GLLB-SC gives an atomically thin sheet of copper aluminum telluride (CuAlTe2) (uniaxial strain of +1.5% in the sheet plane, transverse to the shortest primitive vector) (remark: doubtful) a harmonic average of the effective mass of holes over crystal directions of 0.373 m0. LDA predicts that Sn2ZrTiO6 [Pmm2] (+1% uniaxial strain along [001]) (remark: doubtful) has a harmonic average of the effective mass of holes over crystal directions of 0.538 m0. GGA-PBEsol gives hexagonal tin carbide (SnC) [P6_3mc] (+3% shear, axes [1-100] and [11-20]) a harmonic average of the effective mass of holes over crystal directions of 0.193 m0, an elastic strain energy of 3.947 meV/atom and a shear stress component of 2.654 GPa. GGA-PBEsol gives vacancy-ordered double perovskite Rb2SnCl6 (uniaxially strained by +1.5% along [110]) (remark: doubtful) a harmonic average of the effective mass of holes over crystal directions of 1.466 m0. r2SCAN+D3(BJ) gives trigonal ordered Ga0.625Al0.375Se [P3m1] (-2% (0001) biaxial strain) a harmonic average of the effective mass of holes over crystal directions of 0.463 m0, an elastic strain energy of 8.097 meV/atom and a mean in-plane normal stress in the tension-positive convention of -2.719 GPa. AM05 gives marcasite RuP2 (remark: doubtful) a harmonic average of the effective mass of holes over crystal directions of 0.254 m0. GGA-PBE gives hexagonal InGaO3 (+3% axial strain along [0001] at fixed cross-section) (remark: doubtful) a harmonic average of the effective mass of holes over crystal directions of 1.722 m0. GGA-PBEsol predicts that In2Ga2SSe3 [P3m1] (+1% biaxial strain in the (0001) plane) has a harmonic average of the effective mass of holes over crystal directions of 0.316 m0. GGA-PBEsol gives monoclinic BaSrP4O12 [P2/m] a harmonic average of the effective mass of holes over crystal directions of 2.834 m0. GGA-PBEsol gives monoclinic LuAlSi2O7 [C2/c] (in the unit cell of LuScSi2O7) (remark: doubtful) a harmonic average of the effective mass of holes over crystal directions of 2.320 m0. r²SCAN gives trigonal zirconium tin selenide (ZrSn3Se8) [P-3m1] (-1.5% (0001) biaxial strain) a harmonic average of the effective mass of holes over crystal directions of 0.643 m0. GGA-PBEsol predicts that orthorhombic barium scandium niobium oxide (Ba2ScNbO6) [Pmm2] (+1.2% (010) biaxial strain) (remark: doubtful) has a harmonic average of the effective mass of holes over crystal directions of 1.612 m0. AM05 gives KBaF3 [Pm-3m] (remark: doubtful) a harmonic average of the effective mass of holes over crystal directions of 1.797 m0. TPSS predicts that orthorhombic ZrGeO4 [Cmmm] has a harmonic average of the effective mass of holes over crystal directions of 1.705 m0. LDA predicts that ZrSnHf2Si2O12 [C2] (-2% uniaxial strain along [010]) (remark: doubtful) has a harmonic average of the effective mass of holes over crystal directions of 3.663 m0. GFN1-xTB (tight binding) predicts that cubic GeC7 [P-43m] has a harmonic average of the effective mass of holes over crystal directions of 0.467 m0.